With r2SCAN+rVV10, we obtain for tetragonal (P42/nmc) Hf0.5Zr0.5O2 with Co on 3.12% of the cation sites and compensating vacancies on 1.56% of the O sites (stress-free, one quasi-random Zr16Hf15CoO63 cell) an effective coordination number of Co of 4.3, a mean bond length of Co of 2.047 Å, an effective coordination number of Hf of 6.6, a mean bond length of Hf of 2.134 Å, an effective coordination number of Zr of 6.7 and a mean bond length of Zr of 2.154 Å. With r2SCAN+rVV10, we obtain for Pca2₁ ZrO2 with 6.25% Co on cation sites, compensated by vacancies on 3.12% of O sites (cell and ions relaxed to zero stress, single Zr30Co2O62 SQS cell) an effective coordination number of Co of 5.4, a mean bond length of Co of 2.110 Å, an effective coordination number of Zr of 6.6, a mean bond length of Zr of 2.138 Å, an effective coordination number of O of 3.4 and a mean bond length of O of 2.136 Å. With r2SCAN+rVV10, we obtain for tetragonal (P42/nmc) HfO2 with Co on 3.12% of the cation sites and compensating vacancies on 1.56% of the O sites (stress-free, one quasi-random Hf31CoO63 cell) an effective coordination number of Co of 4.2, a mean bond length of Co of 2.043 Å, an effective coordination number of Hf of 6.6, a mean bond length of Hf of 2.132 Å, an effective coordination number of O of 3.3 and a mean bond length of O of 2.131 Å.